First-principles data

At the HSE06 on r2SCAN geometries level, an O atom (bonded to 4 In; to 3 In without the defect; 2.78 Å from the defect) at an O vacancy holding two H (charge 0; as two H on metals; the missing O was bonded to 1 In, 1 Ga and 2 Zn; nearest metals Ga at 1.8 Å, Zn at 2.0 Å, In at 2.2 Å, Zn at 2.3 Å and In at 3.6 Å) in InGaZnO₄ (amorphous, quench rate = 270 K/ps) (remark: such values missed their lab check; a learned potential made the glass) shows a ¹⁷O quadrupole coupling C_Q (eQV_zz/h) of 3.32 MHz.